First-principles data

At the DFT (r2SCAN) level, InAlP2 (P-4m2) with a substitutional Ge concentration of 6.8×10²⁰/cm³ (6.25% of Al lattice sites) (ordered-alloy model without spin-orbit coupling, periodic arrangement of neutral dopant atoms, undoped bulk r2SCAN cell dimensions) (remark: not checked against measurements; other states lie between the host-like edges) shows a computed Δ(EC − EV) on doping for the host-like band edges of -0.006 eV.
At the TASK on r2SCAN geometries level, S-doped AlSb (F-43m, 6.25% of Sb sites substituted, 1.1×10²¹ cm⁻³) (neutral dopant repeated periodically, cell clamped at the dopant-free r2SCAN+rVV10 lattice, SO coupling ignored) (remark: the same calculation in HSE06 missed its lab check; dopant states pin the Fermi level, so the carrier count is an estimate) shows a computed Δ(EC − EV) on doping for the host-like band edges of -0.104 eV.
According to DFT (r2SCAN), Si-doped GaP (F-43m, 7.7×10²⁰ cm⁻³, 3.12% of P sites substituted) (periodic neutral impurities, r2SCAN lattice of the undoped host, spin-orbit coupling neglected) (remark: the same calculation in HSE06 missed its lab check) has a computed Δ(EC − EV) on doping for the host-like band edges of -0.120 eV.
At the TASK on r2SCAN geometries level, N-doped ZnTe (F-43m, 5.6×10²⁰ cm⁻³, 3.12% of Te sites substituted) (neutral dopant repeated periodically, cell clamped at the dopant-free r2SCAN+rVV10 lattice, SO coupling ignored) (remark: the same calculation in HSE06 missed its lab check) shows a computed Δ(EC − EV) on doping for the host-like band edges of -0.548 eV.
According to DFT (r2SCAN), Y-doped GaAs (F-43m, 3.4×10²⁰ cm⁻³, 1.56% of Ga sites substituted) (periodic neutral impurities, r2SCAN lattice of the undoped host, spin-orbit coupling neglected) (remark: the same calculation in HSE06 missed its lab check) has a computed Δ(EC − EV) on doping for the host-like band edges of 0.046 eV.
At the LAK on r2SCAN geometries level, β-Ga2O3 (C2/m) with As on 1.67% of the Ga sites (6.3×10²⁰ cm⁻³) (periodic array of neutral dopants, site beside 6 O, at the undoped r2SCAN lattice, site symmetry m, no spin-orbit coupling) (remark: not checked against measurements; another form is close in energy, and other methods may prefer it; other states lie between the host-like edges) shows a computed Δ(EC − EV) on doping for the host-like band edges of 0.182 eV.
At the TASK on r2SCAN geometries level, diamond-structure Ge (Fd-3m) in which Zn replaces 1.56% of the atoms (N_Zn = 6.8×10²⁰ cm⁻³) (periodic dopants in the neutral charge state, undoped r2SCAN lattice vectors, spin-orbit effects omitted, bottom of the conduction band taken at L) (remark: the same calculation in HSE06 missed its lab check; the band edge that is followed isn't the host's outermost in this method) shows a computed Δ(EC − EV) on doping for the host-like band edges of -0.122 eV.
At the LAK on r2SCAN geometries level, InAlP2 (P-4m2) with 1.56% of the P sites occupied by Ge (3.4×10²⁰ cm⁻³) (ordered-alloy model without spin-orbit coupling, periodic arrangement of neutral dopant atoms, undoped bulk r2SCAN cell dimensions) (remark: not checked against measurements; other states lie between the host-like edges) shows a computed Δ(EC − EV) on doping for the host-like band edges of -0.042 eV.
At the TASK on r2SCAN geometries level, Cd-doped AlSb (F-43m, 6.25% of Al sites substituted, 1.1×10²¹ cm⁻³) (neutral dopant repeated periodically, cell clamped at the dopant-free r2SCAN+rVV10 lattice, SO coupling ignored) (remark: the same calculation in HSE06 missed its lab check) shows a computed Δ(EC − EV) on doping for the host-like band edges of -0.091 eV.
At the TASK on r2SCAN geometries level, S-doped InSb (F-43m, 2.3×10²⁰ cm⁻³, 1.56% of Sb sites substituted) (neutral dopant repeated periodically, cell clamped at the dopant-free r2SCAN+rVV10 lattice, SO coupling ignored) (remark: the same calculation in HSE06 missed its lab check) shows a computed Δ(EC − EV) on doping for the host-like band edges of -0.095 eV.
According to TASK on r2SCAN+rVV10 geometries, I-doped 2H-WS2 (P63/mmc, 6.25% of S sites substituted, 2.3×10²¹ cm⁻³) (bulk layered structure, periodically repeated neutral impurities, r2SCAN+rVV10 lattice of the pure host, spin-orbit coupling not included) (remark: the same calculation in HSE06 missed its lab check) has a computed Δ(EC − EV) on doping for the host-like band edges of -0.280 eV.
According to DFT (r2SCAN), rutile-phase GeO2 (space group P42/mnm) with 6.25% of the Ge atoms replaced by Ti (2.2×10²¹ cm⁻³) (periodic neutral impurities, r2SCAN lattice of the undoped host, spin-orbit coupling neglected) (remark: the same calculation in HSE06 missed its lab check; other states lie between the host-like edges) has a computed Δ(EC − EV) on doping for the host-like band edges of 0.298 eV.